Computed values

r2SCAN+rVV10 predicts that Fm-3m PbSe(100) on P4/mbm KAlF4(001) has an ideal work of separation of 0.176 J m-2, a minimum interfacial distance of 3.38 Å and an interface dipole potential step ΔV of 0.599 eV.